First-principles data

| Crystal | Symmetry | System | Functional | Result |
|---|---|---|---|---|
| KZnCO3F | P-6c2 | at a temperature of 300 K | r²SCAN | frequency ω at which the normalized cumulative κ_L reaches 50% 60 cm^-1; frequency ω at which the normalized cumulative κ_L reaches 90% 204 cm^-1 |
| TiBa2Ge2O8 | P4bm | - | r²SCAN | ordinary index of refraction n_o (E ⊥ c) 1.823; index of refraction for c-polarized light 1.789 |